Calculated properties

## thermal ALD of iridium on Ir(100) from (1,5-cyclooctadiene)(cyclopentadienyl)iridium and CH3OH, doses: 10 Pa for 2 s then 100 Pa for 10 s, with 5 s purges, cod: 1,5-cyclooctadiene
a mean-field microkinetic model on RPBE//rev-vdW-DF2 (worse than guessing on published processes) results
remark: this model missed its lab check; the model has no sink for the precursor's carbon, so any that stays limits growth; no growth of Ir, with solid C favoured; that may be false, as this functional puts deposition too far uphill
net Ir growth per cycle (200 °C): 0.0053 atoms/nm²
net Ir growth per cycle (300 °C): 0.00 atoms/nm²
net Ir growth per cycle (400 °C): 0.00 atoms/nm²